Calculated properties

r2SCAN+SOC predicts that an arsenic-for-germanium substitution in LaAuGe [P-6m2] (1 of 12 replaced) (remark: doubtful: it includes the strain energy of another functional's geometry) has a substitution energy E_sub of -0.77 eV.
evGW0@r2SCAN predicts that a neutral Cl vacancy (1-fold site) in LiCl2 [P-1] (24-atom cell) has a calculated gap between the highest occupied and lowest unoccupied levels of 4.758 eV.
mBEEF predicts that a neutral Li vacancy in RbLi2F3 [I4/mmm] (30-atom cell) has a total spin moment m_s of the cell of 1 Bohr magnetons and a highest spin magnetic moment among all atomic sites of 0.122 Bohr magnetons.
r2SCAN+SOC predicts that NbPt3 [I4/mmm] has a density of states within about 0.4 eV of the Fermi energy of 0.525 states/eV per atom.
HSE06 predicts that an yttrium-for-cadmium substitution in chalcopyrite CdSiAs2 (1 of 8 replaced) (remark: doubtful) has a total spin moment m_s of the cell of 0.498 Bohr magnetons and a highest spin magnetic moment among all atomic sites of 0.054 Bohr magnetons.
mBEEF gives RaIrPtSe2O4 [C2] a density of states within about 0.4 eV of the Fermi energy of 0.694 states/eV per atom.
HISS gives the (11-20) Sr2CuGa surface [R3m] (8.7 Å slab) a density of states within about 0.2 eV of the Fermi energy of 0.626 states/eV per atom.
r²SCAN predicts that GaAl2B2P3N2 [Imm2] has a mean nearest-neighbour distance of P of 1.950 Å.
r2SCAN+D3(BJ) predicts that Ti2PSe2 [R-3m] has a formation energy per atom of -1.31 eV atom⁻¹.
HSE06 predicts that Cd3Hg3S4Se2 [P1] has a mean atomic volume of 26.9 Å³ per atom.
PBEsol predicts that a neutral missing phosphorus atom (site 3 of 3) in InAl3P3As [Pmm2] (64-atom supercell, referenced to the pure elements) has a defect formation enthalpy ΔH_f of 4.21 eV.
SevenNet-l3i5 (machine-learned potential) gives NbSe [P-6m2] a C44 of 31.78 GPa, a ν (Hill average) of 0.394, a longitudinal sound velocity v_l (polycrystalline) of 4.825 km s⁻¹, a transverse elastic wave velocity in the polycrystal of 2.021 km s⁻¹ and an elastic Debye temperature θ_D of 256.6 K.
optB86b-vdW gives Co2Ni3 [C2/m] a density of states within about 0.4 eV of the Fermi energy of 1.230 states/eV per atom, a near-E_F spin polarization of -66.68 % and a highest spin magnetic moment among all atomic sites of 1.670 Bohr magnetons.
HSE06 gives V substituting for Cr in Cu2CoCrO4 [C2/m] (1 in 4) a calculated largest gap near E_F of 2.354 eV, a calculated gap between the highest occupied and lowest unoccupied levels of 2.354 eV, a total spin moment m_s of the cell of 1 Bohr magnetons and a highest spin magnetic moment among all atomic sites of 2.569 Bohr magnetons.
HSE06 gives a neutral missing strontium atom in SrIrNiZn [R3m] (32 atoms per supercell) a density of states within about 0.4 eV of the Fermi energy of 0.357 states/eV per atom.
PBEsol gives N substituting for S in CuMn2S4 [Fd-3m] (6.25% N) a density of states within about 0.4 eV of the Fermi energy of 0.479 states/eV per atom, a near-E_F spin polarization of -42.07 %, a total spin moment m_s of the cell of 20.46 Bohr magnetons and a highest spin magnetic moment among all atomic sites of 2.424 Bohr magnetons.